DFT results

| formula | space group | system | theory | calculated energy gap [eV] | measured |
|---|---|---|---|---|---|
| ordered AlP₀.₂As₀.₈ | R3m | - | GW (G0W0@PBE) | 2.03 | - |
| Pb2Hg3SeTe4 | Imm2 | - | DFT-r2SCAN | 0.81 | - |
| wurtzite ZnSe | P63mc | - | DFT-PBEsol | 1.28 | band gap 2.8 eV (wurtzite) |
| wurtzite AlN | P63mc | - | HSE06+D3(BJ)-ATM | 5.39 | band gap 6.0 eV (wurtzite, 300 K) |
| cobalt platinum silicide (CoPtSi₂) | Pm | pressure: 3 GPa | DFT-PBEsol | 0.00 | - |
| ordered WSe₁.₅Te₀.₅ | P3̄m1 | - | DFT-PBE | 0.70 | - |
| ordered KCl₀.₅Br₀.₅ | P4/mmm | pressure: 3 GPa | B3LYP | 6.59 | - |
| Ga₂AlAsSb₂ | Imm2 | (001)-plane biaxial strain: -3% | DFT-r2SCAN | 0.57 | - |
| SbSe₃ | P4/mmm | +1.8% shear, axes [001] and [100] | DFT-PBE | 0.00 | - |
| GeSe | - | 2D form, under an in-plane biaxial strain of +1.5% | HSEsol | 1.09 | - |
| KCo₂In₉ intermetallic | P6/mmm | (101̄0)-plane biaxial strain: +1.5% | AM05 | 0.00 | - |
| Ga5AlAs6 | P3m1 | - | DFT-HSE06 | 1.49 | - |
| MoTe2 | - | sheet, +4.8% uniaxial strain along a shortest lattice vector, other dimensions held | DFT (LDA) | 0.99 | - |
| t-ZrO₂ | - | +0.5% axial strain in the [001] direction | HSE06@PBE | 6.13 | unstrained ZrO2 (tetragonal, P42/nmc): band gap 5.8 eV |
| WRe₂ intermetallic | P3̄m1 | - | DFT-PBEsol | 0.00 | - |
| HfGeZr₂S₈ | P4̄2m | - | revPBE | 0.74 | - |